Calculated properties

Calculations on an ordered monolayer of the thiol C6HF5S (R-SH → RS* + ½ H2, R = pentafluorophenyl) on bare Cu(111) (3.04 molecules per nm², 1 per cell) with optB88-vdW on rev-vdW-DF2 geometries (remark: not checked against measurements; without the metal adatoms that real thiolates bind) yield a reaction energy per molecule (from the uncoated surface and the gas, negative if favourable) of -1.56 eV.